DFT results

When Y<sub>2</sub>La<sub>3</sub>Ag [P4/mmm] is calculated with vdW-DF-cx (remark: doubtful: it includes the strain energy of another functional's geometry), the energy of formation is -0.04 eV per atom. When ZrAg<sub>2</sub>Cl<sub>6</sub> [R-3] (ε<sub>biax</sub> = -1% in the (0001) plane) is calculated with r2SCAN+D3(BJ) (remark: without LO-TO splitting), the top optical phonon is 329 cm⁻¹. We ran hybrid DFT (HSE06) on MnAu<sub>2</sub>GeSe<sub>4</sub> [I-42m] and found that its volume is 25.4 Å³ per atom. We ran r2SCAN+rVV10 on MnIn [P4/mmm] and found that its volume is 18.1 Å³ per atom. We ran r2SCANh on AgCu2PS4 [Pmn21] (+2.4% uniaxial strain along [010]) and found that its computed band gap is 2.27 eV. When RhNbSb [F-43m] is calculated with DFT (r2SCAN), the bulk modulus is 167 GPa. We ran DFT (r2SCAN) on CaRbCsCl<sub>4</sub> [I4mm] (ε<sub>biax</sub> = +1.2% in the (001) plane) (remark: without LO-TO splitting) and found that its top optical phonon is 269 cm⁻¹. We ran optB88-vdW on ZnHf<sub>2</sub>N [R-3m] and found that its computed band gap is 0.00 eV.